{"formula": "pseudomorphic Ir on Cu(111)", "case": "2 monolayers", "xc": "r2SCAN+rVV10", "remark": "a stack has a lower form in a 2×2 cell", "work function [eV]": 5.63, "min. distance, first deposited layer to substrate copper atoms [Å]": 2.66, "first-layer Bader charge per atom [e]": -0.08, "absolute Hirshfeld spin moment per atom of the top layer [μ_B]": 0.00, "d-band center of the top layer relative to the Fermi level [eV]": -2.85}
{"formula": "MoP", "sg": "P-6m2", "case": "free-standing 0.56 nm thick (10-10) film, 4 atomic layers, unlike faces with the top one P-terminated", "xc": "RPBE on rescaled r2SCAN geometries", "remark": "this method missed its lab check on elements' work functions", "WF (avg. of top and bottom faces) [eV]": 4.61}
{"formula": "an adlayer of Me-amd on Al/Sc-terminated Al3Sc(111)", "case": "1.16 nm² cell, Me-amd: N,N'-dimethylacetamidinate", "xc": "rev-vdW-DF2", "work function for an areal density of 0.9 adsorbates per nm² [eV]": 3.89, "average net Bader charge on each adsorbate at 0.9 nm^-2 [e]": -2.24, "work function for an areal density of 1.7 adsorbates per nm² [eV]": 3.48, "average net Bader charge on each adsorbate at 1.7 nm^-2 [e]": -2.24, "work function for an areal density of 2.6 adsorbates per nm² [eV]": 2.94, "average net Bader charge on each adsorbate at 2.6 nm^-2 [e]": -1.80}
{"formula": "atomic Cl adlayer on the Sc/Si-terminated ScSi(010) surface (c < a < b)", "case": "1.16 nm² cell", "xc": "rev-vdW-DF2", "remark": "the surface itself rearranges; the program warned about an electronic state", "work function for an areal density of 8.6 adsorbates per nm² [eV]": 5.96, "average net Bader charge on each adsorbate at 8.6 nm^-2 [e]": -0.64, "work function for an areal density of 10.3 adsorbates per nm² [eV]": 5.87, "average net Bader charge on each adsorbate at 10.3 nm^-2 [e]": -0.62}
{"formula": "an adlayer of atomic B on Mo(110)", "case": "1.12 nm² cell", "xc": "rev-vdW-DF2", "work function for an areal density of 0.9 adsorbates per nm² [eV]": 4.99, "average net Bader charge on each adsorbate at 0.9 nm^-2 [e]": -0.70, "work function for an areal density of 5.3 adsorbates per nm² [eV]": 5.24, "average net Bader charge on each adsorbate at 5.3 nm^-2 [e]": -0.39, "work function for an areal density of 10.7 adsorbates per nm² [eV]": 4.85, "average net Bader charge on each adsorbate at 10.7 nm^-2 [e]": -0.28}
{"formula": "niobium arsenide (NbAs)", "sg": "I41md", "case": "isolated [110] wire in vacuum, 0.96 nm in diameter,, 20 atoms per repeat, as Nb10As10", "xc": "PBEsol on rescaled r2SCAN geometries", "remark": "this method missed its lab check on elements' work functions; partly reconstructed from the ideal cut", "work function [eV]": 4.25}
{"formula": "an adlayer of atomic Al on Al/Rh-terminated RhAl(110)", "case": "1.01 nm² cell", "xc": "rev-vdW-DF2", "remark": "lies above a mixture of thinner and denser layers in rev-vdW-DF2", "work function for an areal density of 5.9 adsorbates per nm² [eV]": 4.49, "average net Bader charge on each adsorbate at 5.9 nm^-2 [e]": 0.69, "work function for an areal density of 7.9 adsorbates per nm² [eV]": 4.49, "average net Bader charge on each adsorbate at 7.9 nm^-2 [e]": 0.51, "work function for an areal density of 9.9 adsorbates per nm² [eV]": 4.29, "average net Bader charge on each adsorbate at 9.9 nm^-2 [e]": 0.44}
{"formula": "nickel disilicide (NiSi2)", "sg": "Fm-3m", "case": "freestanding 2.87 nm thick membrane with (100) surface orientation, made, 21 atomic layers, both faces Si-terminated", "xc": "PBEsol on rescaled r2SCAN geometries", "remark": "this method missed its lab check on elements' work functions", "work function [eV]": 4.78}
{"formula": "adlayer of CH3CH(CH2)CH3 on Al-terminated γ-TiAl(110)", "case": "1.37 nm² cell", "xc": "rev-vdW-DF2", "remark": "the surface itself rearranges; at best metastable in rev-vdW-DF2; may be far too high, as forms that rebuild the surface were set aside", "work function for an areal density of 6.6 adsorbates per nm² [eV]": 4.08, "average net Bader charge on each adsorbate at 6.6 nm^-2 [e]": -0.71}
{"formula": "I adlayer on the Si-terminated TaSi2(10-12) surface", "case": "1.53 nm² cell", "xc": "rev-vdW-DF2", "remark": "the surface itself rearranges", "work function for an areal density of 7.9 adsorbates per nm² [eV]": 4.93, "average net Bader charge on each adsorbate at 7.9 nm^-2 [e]": -0.37}
{"formula": "RuAl", "sg": "Pm-3m", "case": "free-standing 0.78 nm thick (111) film, 9 atomic layers, both faces Al-terminated, with 6.5 H atoms/nm² adsorbed in an ordered layer on the top face", "xc": "RPBE on rescaled r2SCAN geometries", "remark": "this method missed its lab check on elements' work functions", "WF (avg. of top and bottom faces) [eV]": 4.53}
{"formula": "Ir(111) + 1.3 S/nm² (adsorbed on the bare surface)", "case": "0.76 nm² cell", "xc": "RPBE//r2SCAN+rVV10", "remark": "r2SCAN+rVV10 missed its lab check on level shifts", "work function [eV]": 5.20, "shift in work function (ΔΦ) caused by the surface modification [eV]": -0.16}
{"formula": "pseudomorphic niobium on aluminum (111)", "case": "1 monolayer", "xc": "r2SCAN+rVV10", "work function [eV]": 5.55, "min. distance, first deposited layer to substrate aluminum atoms [Å]": 2.81, "absolute Hirshfeld spin moment per atom of the top layer [μ_B]": 0.00, "d-band center of the top layer relative to the Fermi level [eV]": 0.77}
{"formula": "adlayer of atomic Cu on Cu(111)", "case": "0.9 nm² cell", "xc": "rev-vdW-DF2", "work function for an areal density of 1.1 adsorbates per nm² [eV]": 4.69, "average net Bader charge on each adsorbate at 1.1 nm^-2 [e]": 0.02, "work function for an areal density of 17.7 adsorbates per nm² [eV]": 5.03, "average net Bader charge on each adsorbate at 17.7 nm^-2 [e]": -0.02, "work function for an areal density of 21.1 adsorbates per nm² [eV]": 5.05, "average net Bader charge on each adsorbate at 21.1 nm^-2 [e]": -0.02}
{"formula": "PtAl", "sg": "P213", "case": "freestanding 0.56 nm thick membrane with (111) surface orientation, made, 8 atomic layers, unlike faces with the top one Pt-terminated and cut 0.87 Å above the next Al layer", "xc": "RPBE on rescaled r2SCAN geometries", "remark": "this method missed its lab check on elements' work functions", "WF (avg. of top and bottom faces) [eV]": 4.59}
{"formula": "an adlayer of Cp on Si-terminated tetragonal MoSi2(112)", "case": "1.65 nm² cell", "xc": "rev-vdW-DF2", "work function for an areal density of 4.2 adsorbates per nm² [eV]": 4.53, "average net Bader charge on each adsorbate at 4.2 nm^-2 [e]": -0.61, "work function for an areal density of 4.8 adsorbates per nm² [eV]": 4.45, "average net Bader charge on each adsorbate at 4.8 nm^-2 [e]": -0.61}
{"formula": "nickel monoaluminide (NiAl)", "sg": "Pm-3m", "case": "freestanding 1.07 nm thick membrane with (111) surface orientation, made, 13 atomic layers, both faces Al-terminated", "xc": "PBEsol on rescaled r2SCAN geometries", "remark": "this method missed its lab check on elements' work functions", "work function [eV]": 4.19}
{"formula": "Pt", "sg": "Fm-3m", "case": "free-standing 0.69 nm thick (110) film, 5 atomic layers", "xc": "RPBE on rescaled PBEsol geometries", "remark": "this method missed its lab check on elements' work functions", "work function [eV]": 4.90}
{"formula": "Nb adlayer on the Si-terminated NbSi2(10-12) surface", "case": "1.53 nm² cell", "xc": "rev-vdW-DF2", "remark": "the surface itself rearranges; at best metastable in rev-vdW-DF2; lies above a mixture of thinner and denser layers in rev-vdW-DF2; may be far too high, as forms that rebuild the surface were set aside", "work function for an areal density of 11.7 adsorbates per nm² [eV]": 3.92, "average net Bader charge on each adsorbate at 11.7 nm^-2 [e]": 0.31}
{"formula": "SiCl adlayer on the Si-terminated Mo5Si3(110) surface", "case": "1.01 nm² cell", "xc": "rev-vdW-DF2", "remark": "at best metastable in rev-vdW-DF2", "work function for an areal density of 9.9 adsorbates per nm² [eV]": 5.40, "average net Bader charge on each adsorbate at 9.9 nm^-2 [e]": -0.03}
{"formula": "coherent Ni/TaC(100) film-substrate system, with Ni strained to the bare substrate", "case": "1 monolayer", "xc": "r2SCAN+rVV10", "work function [eV]": 4.23, "min. distance, first deposited layer to substrate carbon atoms [Å]": 1.79, "first-layer Bader charge per atom [e]": -0.07, "absolute Hirshfeld spin moment per atom of the top layer [μ_B]": 0.35, "d-band center of the top layer relative to the Fermi level [eV]": -1.32}
{"formula": "initially bare CoSi2(111), ending in a Si-Co-Si trilayer, after adsorbing 8.2 F per nm²", "case": "1.10 nm² cell", "xc": "rev-vdW-DF2//r2SCAN+rVV10", "work function [eV]": 6.89, "shift in work function (ΔΦ) caused by the surface modification [eV]": 1.59}
{"formula": "SiCl-covered Si-terminated PtSi(011) (cell axes b < a < c)", "case": "1.58 nm² cell", "xc": "rev-vdW-DF2", "work function for an areal density of 0.6 adsorbates per nm² [eV]": 5.09, "average net Bader charge on each adsorbate at 0.6 nm^-2 [e]": 0.44, "work function for an areal density of 2.5 adsorbates per nm² [eV]": 5.37, "average net Bader charge on each adsorbate at 2.5 nm^-2 [e]": 0.26, "work function for an areal density of 3.8 adsorbates per nm² [eV]": 5.41, "average net Bader charge on each adsorbate at 3.8 nm^-2 [e]": 0.24}
{"formula": "pseudomorphic tungsten on osmium (0001)", "case": "2 monolayers", "xc": "r2SCAN+rVV10", "work function [eV]": 5.46, "min. distance, first deposited layer to substrate osmium atoms [Å]": 2.73, "first-layer Bader charge per atom [e]": 0.36, "absolute Hirshfeld spin moment per atom of the top layer [μ_B]": 0.00, "d-band center of the top layer relative to the Fermi level [eV]": 0.20}